According to LAK on r²SCAN geometries, an O atom (bonded to 1 In and 3 Zn; 3.47 Å from the defect) at an O vacancy with one H 4.2 Å away (charge -1; as H on metal; the missing O was bonded to 1 In and 3 Zn; the metals nearest to the vacant site are Ga at 1.5 Å, In at 1.8 Å, Zn at 2.5 Å, Zn at 2.6 Å and Zn at 3.3 Å) in amorphous mixed oxide of indium, gallium and zinc in the atomic proportions 1:1:4 (remark: such values missed their lab check; a learned potential made the glass; metals trap two of the electrons, and in HSE06 such forms are almost never as stable as charge +1) has a ¹⁷O C_Q of -1.67 MHz. At the DFT-r2SCAN level, an O atom (bonded to 2 In and 1 Ga; 2.74 Å from the defect) at interstitial H (charge +1; as a hydroxyl; nearest metals Zn at 2.4 Å, Ga at 2.5 Å, Zn at 2.5 Å, In at 2.9 Å and In at 3.1 Å) in amorphous mixed oxide of indium, gallium and zinc in the atomic proportions 3:2:1 (remark: not checked against measurements; a learned potential made the glass; without the cell's charged background, about 0.2 eV higher per unit of positive charge; with the core hole its sign may differ) shows an initial-state O 1s core-level shift (CLS) from the mean O binding energy in the defect-free film of 0.05 eV and an O 1s binding energy shift in the initial-state approximation, relative to the same atom without the defect of -0.05 eV. According to harmonic transition-state theory on RPBE//rev-vdW-DF2, dissociation of adsorbed cyclo[C(CH₃)(O)CHCHCHCH] into adsorbed MeCp and adsorbed O on Rh(100) has a log10 of the forward rate constant in s⁻¹ at 200 °C of 6.2, a log10 of the forward rate constant in s⁻¹ at 300 °C of 7.5, a log10 of the forward rate constant in s⁻¹ at 400 °C of 8.4 and a log10 of the reverse rate coefficient in s⁻¹ per surface site at 300 °C, for unit coverages of the reacting species of 0.2. According to DFT-r2SCAN, N on O's site next to Ti on Zr's site in monoclinic ZrO2 (space group P21/c) (charge +3, on the O site with 3 Zr at 2.05 to 2.16 Å, atom: Ti with 6 O at 1.91 to 2.54 Å and 1 N at 1.99 Å, part of the defect) has a Ti Bader charge q (ground state) of 2.21 e. At the CCSD(T)//ωB97X-D3(BJ) level, the protonolysis reaction IrCl₃ + (CH₃)₂NNH₂ → Ir(CH₃N(CH₃)NH)Cl₂ + HCl in the gas phase (remark: the same calculation in ωB97M-V missed its lab check on transition metals' reaction enthalpies; strong spin-orbit coupling is left out) shows a ΔrH(298 K) of -109.8 kJ/mol. At the DFT-HSE06 level, Ru on Ti's site in rutile TiO2 (space group P42/mnm) (charge 0, spin 1, about D2h symmetry, nucleus: Ru with 6 O at 1.94 to 2.00 Å, part of the defect and with the most spin) (remark: transition-metal guests' couplings missed their lab check; the orbital term is left out, and may be large) shows a ¹⁰¹Ru A-tensor principal component (smallest in magnitude) of 40.2 MHz, a principal component of the ruthenium-101 hyperfine interaction with the second-largest magnitude of 93.9 MHz, an A(¹⁰¹Ru) principal component of largest magnitude of 96.5 MHz and an A_iso core-polarization term for ¹⁰¹Ru of 21.3 MHz. At the DFT-r2SCAN level, Crᵢ in NbN (space group P-6m2, no. 187) shows a Cr Bader charge of 0.23 e, a local magnetic moment on Cr of 0 μ_B, a relaxation volume of 16.7 Å3 and a minimum Cr-N distance of 1.71 Å. At the rev-vdW-DF2 level, Ir(100) with adsorbed MeCpH (MeCpH: 1-methylcyclopentadiene) shows a change in zero-point energy upon adsorption of 0.01 eV, a Bader net charge Q_ads of -0.16 e, a ΔΦ_ads at an area of 1.19 nm² per adsorbate of -0.82 eV and a largest harmonic frequency of the adsorbed species of 3007 cm-1. According to ωB97M-V/SMD//B3LYP-D4, the aqueous cleavage of the Zn-O bond of Zn(OH)(H2O)2-OZn(OH)(H2O)2 (a cluster model of an oxide of In, Ga, Zn or Sn, such as IGZO or ITO) by acid hydrolysis with H3O⁺ (3 further explicit waters, etchant at 1 mol/L, hydrolysis) (remark: this method missed its lab check; the metal has fewer neighbors than in many solids, so may react far more easily than its film; the metal may hold too few waters; ωB97M-V's barriers on metals are below measured ones; forms with a further bridge, which can be much lower, were left out) has a Gibbs free energy barrier at 25 °C (largest rise from the reactants or any preceding minimum) of 35.5 kJ/mol and a decadic logarithm of the Eyring–Polanyi rate per bond in s⁻¹ at 25 °C with etchant at 1 mol dm⁻³ of 6.6. At the DFT-r2SCAN level, Pt (space group Fm-3m, no. 225) (in shear on (110) along [1-10], other stresses relaxed) (remark: a lower, probably false magnetic state was set aside; past the first instability in r2SCAN) shows a d_min(Pt–Pt) at peak stress (neighbor pairs of the unstrained lattice) of 2.71 Å and a longest Pt–Pt bond length at peak stress (bonds as defined in the unstrained crystal) of 2.99 Å. At the ωB97M-V//ωB97X-D3(BJ) (ωB97X-V for some structures) level, the gas-phase ligand-exchange reaction RuCl₂(CO)₃ + Al(CH₃)₃ → Ru(CH₃)Cl(CO)₃ + Al(CH₃)₂Cl (remark: not checked against measurements) shows an enthalpy of the singlet transition state for step 2 of 2 relative to the separated reactants at 298 K of -93.3 kJ/mol. According to binary-encounter-Bethe (BEB) theory on G0W0 levels//ωB97X-D3(BJ), gaseous TiCl3(NMe2) (name: trichloro(dimethylamido)titanium) (remark: not checked against measurements) has a total electron-impact ionization cross section at 70 eV of 21.9 Å², a total electron-impact ionization cross section at 100 eV of 21.2 Å², a total electron-impact ionization cross section at 200 eV of 16.7 Å², a total electron-impact ionization cross section at 500 eV of 9.71 Å² and a total electron-impact ionization cross section at 1000 eV of 5.86 Å². According to HSE06 on r²SCAN geometries, cubic SrTiO₃ (Pm-3m) doped with W on 12.5% of the Ti sites (2.1×10²¹ cm⁻³) (periodic array of neutral dopants, at the undoped r2SCAN lattice, no spin-orbit coupling) (remark: this method missed its lab check) has a rigid-band conductivity effective mass of the pure host at the same free-electron density of 0.793 m₀ and a ħω_p (unscreened, undoped host in the RBA, equal electron density) of 2.70 eV. At the harmonic transition-state theory on r²SCAN+rVV10//rev-vdW-DF2 level, the reaction Si2H6* → SiH3SiH2* + H* on Si-terminated PtSi(011) (axes b < a < c) precovered with 4.4 PF3 per nm² (1.58 nm² cell) (remark: the same calculation in rev-vdW-DF2 missed its lab check on clean surfaces' barriers; the layer has a lower arrangement that the search missed; the barrier may be too high, as the path starts above the reactants' lowest state; counts from the reactant's rearranged layer; the top may be too high, as its layer is in a higher form than the reactant's; the search may have missed a lower arrangement of the layer) shows a log10(sr) at 300 °C, with sr the reactive sticking coefficient without blocking by the layer of -12.3. At the DFT-PBEsol level, the band of the O-H stretch of weakly hydrogen-bonded OH bonded to Ga and In (one mode per cell) at the reacting site after the step O-H* + O-Si(SiCl3)Cl2* → (O)2Si(SiCl3)Cl* + HCl (earlier: Si2Cl6 binds at O-H and loses Cl as HCl; SiCl3 = trichlorosilyl) on amorphous InGaZnO₄ surface with 6.9 OH groups per nm² (1.2 nm² cell) (remark: not checked against measurements; one small patch, and a learned potential made the glass; another conformer than in r2SCAN+rVV10; a dipole slope is far from the other methods'; the product may have lower forms) shows an infrared intensity I⊥ (per cell, field perpendicular to the surface plane) of 21 km/mol. According to ωB97M-V/SMD//B3LYP-D4, the second transition state in the aqueous cleavage of the Si-O bond of Si(OH)2-O in the ring Si(OH)2O(SiH2O)2 (a cluster model of strained SiO2) by H2PO4⁻ (3 further explicit waters, etchant at 1 mol/L, associative path; at this point: Si-O breaks and H transfer) has a Wiberg bond index of the Si–O bond to the leaving group of 0.28, a partial charge on the central Si from IAO population analysis of 1.89 e and an IAO-derived partial atomic charge on the O being displaced of -1.02 e. According to HSE06 + transition-state theory with r²SCAN prefactors, V_O defect in amorphous In-Ga-Zn oxide, In/Ga/Zn = 2/3/1 (174-atom sample no. 4) (remark: a learned potential made the glass; not checked against measurements; corrected for the glass's own relaxation) has a log10(D [cm²/s]) (q = +2, T = 100 °C) of -17.4, a log10(D [cm²/s]) (q = +2, T = 200 °C) of -13.9, a log10(D [cm²/s]) (q = +2, T = 300 °C) of -11.7 and a log10(D [cm²/s]) (q = +2, T = 400 °C) of -10.1. According to HSE06 on r²SCAN geometries, an O atom (bonded to 1 In, 1 Ga and 1 Zn; 3.03 Å from the defect) at an O vacancy holding one H (charge +1; as H on metal; the missing O was bonded to 1 In and 2 Ga; nearest metals Ga at 1.6 Å, Ga at 2.8 Å, In at 2.8 Å, In at 2.9 Å and Zn at 3.2 Å) in amorphous mixed oxide of indium, gallium and zinc in the atomic proportions 1:2:1 (remark: such values missed their lab check; a learned potential made the glass) has a ¹⁷O C_Q of 5.55 MHz. At the DFT-HSE06 level, an O vacancy near the interface of amorphous SiO2 on rutile SnO2(101) (1.9 Å into the rutile SnO2 from interface 1, total charge +1, reaction: H in the O vacancy → the vacancy + H on a nearby anion) (remark: one path at one site in one model; a route with other bond changes is lower; not checked against measurements) shows a forward activation energy of 2.07 eV and a reverse activation energy of 2.35 eV. At the LAK on r²SCAN geometries level, an O atom (of a hydroxyl; neighbours In at 2.08 Å (which has 6 O), In at 2.13 Å (6 O), Zn at 2.15 Å (5 O); H at 1.005 Å; 1.01 Å from the defect) at interstitial H (charge +1; as a hydroxyl; nearest metals In at 2.5 Å, Ga at 2.5 Å, In at 2.6 Å, In at 2.7 Å and Zn at 2.8 Å) in amorphous mixed oxide of indium, gallium and zinc in the atomic proportions 3:1:2 (remark: such values missed their lab check; a learned potential made the glass) shows a ¹⁷O C_Q of -4.57 MHz and an asymmetry parameter of the nuclear quadrupole interaction of 0.51. At the r²SCAN+rVV10 level, a wurtzite-phase Al₀.₆₇Sc₀.₃₃N(0001) layer between two molybdenum (110) contacts held at the same potential (8 cation planes thick, ordered alloy with zigzag chains of the rarer cation, bcc Mo strained to fit the film, single domain, with In in place of all the outermost cations at its top interface) (remark: not checked against measurements; an interface reacted) shows a ΦBn(P↑) − ΦBn(P↓), averaged over both interfaces of -0.43 eV, a Eup − E_down per unit area of -0.73 J/m2 and a V_top for equally stable P↑ and P↓ states (first order) of 0.35 V. At the harmonic transition-state theory on optB88-vdW//rev-vdW-DF2 level, the reaction Co(CH2CHCH2)(CO)3* → Co(CH2CHCH2)(CO)2* + CO* on Co/Si-terminated CoSi(100) precovered with 15.4 H per nm² (1.56 nm² cell) (remark: the same calculation in rev-vdW-DF2 missed its lab check on clean surfaces' barriers; an adsorbed state may be short-lived; may be too fast, as any rise to the separated fragments isn't counted) shows a log10 of the forward rate constant in s⁻¹ at 200 °C of 10.4, a log10 of the forward rate constant in s⁻¹ at 300 °C of 11.0 and a log10 of the forward rate constant in s⁻¹ at 400 °C of 11.4. According to DFT-HSE06, Sc_Zn in sphalerite (ZnS) (net spin 0 μB at charge +1 and 1 μB at charge 0) has a generalised configuration coordinate offset ΔQ between the +1 and 0 charge states of 1.61 amu^½ Å and a largest atom displacement on changing charge state, +1/0 of 0.08 Å. According to RPBE//rev-vdW-DF2, SiCl₃OC(CH₃)(CHC(CH₃)(O))* → SiCl₂OC(CH₃)(CHC(CH₃)(O))* + Cl* on Sc/Si-terminated ScSi(010) (axes c < a < b) (remark: it probably has a faster way to split) has an ETS − E(gas-phase reactant) of -1.43 eV.